Calculated properties

Within harmonic transition-state theory on optB88-vdW//rev-vdW-DF2, the dissociation step acacH(ad) → acac(ad) + H(ad) on the Rh(211) facet (Hacac: acetylacetone (enol), acac: acetylacetonate) (remark: the same calculation in rev-vdW-DF2 missed its lab check on barriers) is found to have a log10(kf/s⁻¹) at 200 °C of 7.0, a log10(kf/s⁻¹) at 300 °C of 8.1, a log10(kf/s⁻¹) at 400 °C of 8.8, a log10 kb (s⁻¹ per site, unit coverages) at 300 °C of 4.1 and a log10 of the reaction probability per gas-surface collision at 300 °C of 0.0.
the reaction cyclo[C(CH2CH3)(O)CHCHCHCHCH]* → PhEt* + O* on Ru(0001) (PhEt: ethylbenzene) was studied in harmonic transition-state theory on rev-vdW-DF2 (remark: this method missed its lab check on barriers), where its log10(kf/s⁻¹) at 200 °C equals 9.3, its log10(kf/s⁻¹) at 300 °C equals 10.0, its log10(kf/s⁻¹) at 400 °C equals 10.4 and its log10 kb (s⁻¹ per site, unit coverages) at 300 °C equals -3.3.
Within harmonic transition-state theory on RPBE//rev-vdW-DF2, the reaction cyclo[C(CHCH3)CHCHCHCH]* → cyclo[C(CHCH2)CHCHCHCH]* + H* on Si-terminated IrSi(011) (axes b < a < c) is found to have a log10(kf/s⁻¹) at 200 °C of 1.5, a log10(kf/s⁻¹) at 300 °C of 3.5, a log10(kf/s⁻¹) at 400 °C of 4.9, a log10 kb (s⁻¹ per site, unit coverages) at 300 °C of 7.3 and a log10 of the reaction probability per gas-surface collision at 300 °C of -9.9.
the surface reaction Al(CH3CH(CH2)CH3)F2(ads) → Al(CH3CH(CH2)CH3)F(ads) + F(ads) on NiAl(110) with Al/Ni termination was studied in harmonic transition-state theory on rev-vdW-DF2 (remark: this method missed its lab check on barriers; no saddle was found on the path), where its log10(kf/s⁻¹) at 200 °C equals 6.2, its log10(kf/s⁻¹) at 300 °C equals 7.6, its log10(kf/s⁻¹) at 400 °C equals 8.7, its log10 kb (s⁻¹ per site, unit coverages) at 300 °C equals 13.1 and its log10 of the reaction probability per gas-surface collision at 300 °C equals 0.0.
Within harmonic transition-state theory on r2SCAN+rVV10//rev-vdW-DF2, *Al(CH3)3Cl → *Al(CH3)3 + *Cl over Co(0001) (remark: the same calculation in rev-vdW-DF2 missed its lab check on barriers; a bond is so stretched that an adsorbate may be little more than its pieces; only an estimate, as no saddle converged; a reactant or product has no intact minimum) is found to have a log10(kf/s⁻¹) at 200 °C of 9.3, a log10(kf/s⁻¹) at 300 °C of 9.8 and a log10(kf/s⁻¹) at 400 °C of 10.1.
the conversion of Al(N(CH3)2)F(ad) to AlF(ad) + N(CH3)2(ad) on the mixed Al/Co termination of CoAl(110) was studied in harmonic transition-state theory on optB88-vdW//rev-vdW-DF2 (remark: the same calculation in rev-vdW-DF2 missed its lab check on barriers), where its log10(kf/s⁻¹) at 200 °C equals 6.3, its log10(kf/s⁻¹) at 300 °C equals 7.3, its log10(kf/s⁻¹) at 400 °C equals 8.1 and its log10 kb (s⁻¹ per site, unit coverages) at 300 °C equals 9.6.
Within harmonic transition-state theory on rev-vdW-DF2, CCCCC(a) → CCCC(a) + C(a), TaSi2(10-12), Si termination (remark: this method missed its lab check on barriers; the surface itself rearranges) is found to have a log10(kf/s⁻¹) at 200 °C of -0.5, a log10(kf/s⁻¹) at 300 °C of 1.9, a log10(kf/s⁻¹) at 400 °C of 3.6 and a log10 kb (s⁻¹ per site, unit coverages) at 300 °C of -1.1.
Within harmonic transition-state theory on optB88-vdW//rev-vdW-DF2, Ti(NH2)Cl3(a) → TiCl3(a) + NH2(a), TiN(100), N/Ti termination (remark: the same calculation in rev-vdW-DF2 missed its lab check on barriers) is found to have a log10(kf/s⁻¹) at 200 °C of -4.5, a log10(kf/s⁻¹) at 300 °C of -1.3, a log10(kf/s⁻¹) at 400 °C of 1.0 and a log10 kb (s⁻¹ per site, unit coverages) at 300 °C of 11.0.
cyclo[CH(O)CHCHCHCHCHCHCH]* + * → cyclo[C(O)CHCHCHCHCHCHCH]* + H* over Cu(111) was studied in harmonic transition-state theory on rev-vdW-DF2 (remark: this method missed its lab check on barriers), where its log10(kf/s⁻¹) at 200 °C equals 8.0, its log10(kf/s⁻¹) at 300 °C equals 9.0, its log10(kf/s⁻¹) at 400 °C equals 9.7 and its log10 kb (s⁻¹ per site, unit coverages) at 300 °C equals 3.1.
Within harmonic transition-state theory on optB88-vdW//rev-vdW-DF2, the reaction of adsorbed Si2H6 with adsorbed Cl to form adsorbed SiH3SiH2 and adsorbed HCl on the Si-terminated (110) facet of Mo3Si (remark: the same calculation in rev-vdW-DF2 missed its lab check on barriers; an adsorbate has partly split) is found to have a log₁₀(k1/s⁻¹), forward step, per site with θ = 1 for each adsorbed reactant, T = 200 °C of 7.2, a log₁₀(k1/s⁻¹), forward step, per site with θ = 1 for each adsorbed reactant, T = 300 °C of 8.2, a log₁₀(k1/s⁻¹), forward step, per site with θ = 1 for each adsorbed reactant, T = 400 °C of 8.8 and a log10 kb (s⁻¹ per site, unit coverages) at 300 °C of 12.0.
Zn(C2H5)2F* + WF5* → W(C2H5)F5* + Zn(C2H5)F* on W(110) was studied in harmonic transition-state theory on r2SCAN+rVV10//rev-vdW-DF2 (remark: the same calculation in rev-vdW-DF2 missed its lab check on barriers; an adsorbate has partly split; a reactant or product has no intact minimum; further bonds break past the saddle), where its log₁₀(k1/s⁻¹), forward step, per site with θ = 1 for each adsorbed reactant, T = 200 °C equals -0.2, its log₁₀(k1/s⁻¹), forward step, per site with θ = 1 for each adsorbed reactant, T = 300 °C equals 2.0 and its log₁₀(k1/s⁻¹), forward step, per site with θ = 1 for each adsorbed reactant, T = 400 °C equals 3.6.
Within harmonic transition-state theory on rev-vdW-DF2, *SiHOH → *SiOH + *H over Mo(110) (remark: this method missed its lab check on barriers) is found to have a log10(kf/s⁻¹) at 200 °C of 12.9, a log10(kf/s⁻¹) at 300 °C of 12.9, a log10(kf/s⁻¹) at 400 °C of 12.9 and a log10 kb (s⁻¹ per site, unit coverages) at 300 °C of 9.4.
the reaction Mo(CH3NCH2)(N(CH3)2)3* → Mo(N(CH3)2)3* + CH3NCH2* on Mo/N-terminated β-Mo2N(001) was studied in harmonic transition-state theory on rev-vdW-DF2 (remark: this method missed its lab check on barriers), where its log10(kf/s⁻¹) at 200 °C equals 7.7, its log10(kf/s⁻¹) at 300 °C equals 8.6, its log10(kf/s⁻¹) at 400 °C equals 9.2 and its log10 kb (s⁻¹ per site, unit coverages) at 300 °C equals -5.7.
the surface reaction Si(CH3)(CHCH2)_ads → SiCHCH2_ads + CH3_ads at the Al-terminated (001) surface of θ-CuAl2 was studied in harmonic transition-state theory on optB88-vdW//rev-vdW-DF2 (remark: the same calculation in rev-vdW-DF2 missed its lab check on barriers), where its log10(kf/s⁻¹) at 200 °C equals -0.7, its log10(kf/s⁻¹) at 300 °C equals 1.6, its log10(kf/s⁻¹) at 400 °C equals 3.3 and its log10 kb (s⁻¹ per site, unit coverages) at 300 °C equals 5.4.
Within harmonic transition-state theory on r2SCAN+rVV10//rev-vdW-DF2, H atom transfer from adsorbed RuH2 to the Al-terminated RuAl(100) surface, leaving RuH* (remark: the same calculation in rev-vdW-DF2 missed its lab check on barriers) is found to have a log10(kf/s⁻¹) at 200 °C of 2.7, a log10(kf/s⁻¹) at 300 °C of 4.7, a log10(kf/s⁻¹) at 400 °C of 6.1 and a log10 kb (s⁻¹ per site, unit coverages) at 300 °C of 12.5.
Within harmonic transition-state theory on RPBE//rev-vdW-DF2, the reaction CH3CHCH* → CH3CCH* + H* on Al-terminated γ-TiAl(110) (remark: the saddle is mainly another motion than the bond's breaking) is found to have a log10(kf/s⁻¹) at 200 °C of 6.1, a log10(kf/s⁻¹) at 300 °C of 7.3, a log10(kf/s⁻¹) at 400 °C of 8.1 and a log10 kb (s⁻¹ per site, unit coverages) at 300 °C of 2.9.
Within harmonic transition-state theory on r2SCAN+rVV10//rev-vdW-DF2, CHCHCHCHCH* → CHCHCH* + C2H2* on Si-terminated CoSi2(111) (remark: the same calculation in rev-vdW-DF2 missed its lab check on barriers) is found to have a log10(kf/s⁻¹) at 200 °C of 4.5, a log10(kf/s⁻¹) at 300 °C of 6.0, a log10(kf/s⁻¹) at 400 °C of 7.0 and a log10 kb (s⁻¹ per site, unit coverages) at 300 °C of 3.4.
Within harmonic transition-state theory on r2SCAN+rVV10//rev-vdW-DF2, *IrO(CH2CHCH2) → *Ir(CH2CHCH2) + *O over Ir(211) (remark: the same calculation in rev-vdW-DF2 missed its lab check on barriers; the barrier may be too low, as DFT didn't follow the whole path) is found to have a log10(kf/s⁻¹) at 200 °C of 7.7, a log10(kf/s⁻¹) at 300 °C of 8.7, a log10(kf/s⁻¹) at 400 °C of 9.4 and a log10 kb (s⁻¹ per site, unit coverages) at 300 °C of 2.2.
the elementary step SiClF* → SiF* + Cl* at the Si/Ti-terminated (0001) surface of Ti5Si3 was studied in harmonic transition-state theory on r2SCAN+rVV10//rev-vdW-DF2 (remark: the same calculation in rev-vdW-DF2 missed its lab check on barriers; run without spin, with rev-vdW-DF2's change with spin added; the program warned about an electronic state; the barrier may be too low, as DFT didn't follow the whole path), where its log10(kf/s⁻¹) at 200 °C equals 7.7, its log10(kf/s⁻¹) at 300 °C equals 8.7, its log10(kf/s⁻¹) at 400 °C equals 9.4 and its log10 kb (s⁻¹ per site, unit coverages) at 300 °C equals 0.3.
Within harmonic transition-state theory on r2SCAN+rVV10//rev-vdW-DF2, the reaction SiH3F* → SiH3* + F* on Si-terminated tetragonal WSi2(112) (remark: the same calculation in rev-vdW-DF2 missed its lab check on barriers) is found to have a log10(kf/s⁻¹) at 200 °C of 4.8, a log10(kf/s⁻¹) at 300 °C of 5.9, a log10(kf/s⁻¹) at 400 °C of 6.6, a log10 kb (s⁻¹ per site, unit coverages) at 300 °C of -5.9 and a log10 of the reaction probability per gas-surface collision at 300 °C of -6.6.
Within harmonic transition-state theory on RPBE//rev-vdW-DF2, the elementary step CHCCHCCH* → CHCCHCC* + H* at the Al/Ir-terminated (110) surface of IrAl (remark: a much lower path may exist) is found to have a log10(kf/s⁻¹) at 200 °C of 1.5, a log10(kf/s⁻¹) at 300 °C of 3.6, a log10(kf/s⁻¹) at 400 °C of 5.2 and a log10 kb (s⁻¹ per site, unit coverages) at 300 °C of 2.9.
the reaction Al(CH3CH(CH2)CH3)2Br* → Al(CH3CH(CH2)CH3)Br* + CH3CH(CH2)CH3* on Al/Sc-terminated Al3Sc(111) was studied in harmonic transition-state theory on r2SCAN+rVV10//rev-vdW-DF2 (remark: the same calculation in rev-vdW-DF2 missed its lab check on barriers), where its log10(kf/s⁻¹) at 200 °C equals 5.7, its log10(kf/s⁻¹) at 300 °C equals 6.9, its log10(kf/s⁻¹) at 400 °C equals 7.7, its log10 kb (s⁻¹ per site, unit coverages) at 300 °C equals 5.5 and its log10 of the reaction probability per gas-surface collision at 300 °C equals 0.0.
Within harmonic transition-state theory on r2SCAN+rVV10//rev-vdW-DF2, cleavage of hydrogen from surface-bound CHNH, with CNH and H both staying adsorbed, on C54-TiSi2(111) terminated by silicon (remark: the same calculation in rev-vdW-DF2 missed its lab check on barriers) is found to have a log10(kf/s⁻¹) at 200 °C of -2.2, a log10(kf/s⁻¹) at 300 °C of 0.5 and a log10(kf/s⁻¹) at 400 °C of 2.4.
Within harmonic transition-state theory on rev-vdW-DF2, the reaction Sc(acac)* → Sc* + acac* on Sc/Si-terminated ScSi(010) (axes c < a < b) (acac: acetylacetonate) (remark: this method missed its lab check on barriers; the program warned about an electronic state) is found to have a log10(kf/s⁻¹) at 200 °C of -12.6, a log10(kf/s⁻¹) at 300 °C of -8.0, a log10(kf/s⁻¹) at 400 °C of -4.7 and a log10 kb (s⁻¹ per site, unit coverages) at 300 °C of 11.0.